Calculated properties

Q: What does PBEsol give for KIrTe2 (space group C2/m) (remark: doubtful)?
A: The effective mass of electrons is 0.23 m_e.

Task: estimate the r2SCAN result for a neutral Si-on-Ge antisite defect (next to 2 Ge and 2 Si) in monoclinic ordered Ge2.5Si4.5C (space group Pm, monoclinic) (relative to the pure elements, supercell of 32 atoms).
Answer: formation energy E_f -0.13 eV